Calculated properties

Ge6SeSnTe6 (Cm) | PET-OMat-S (machine-learned potential) | K_0: 30 GPa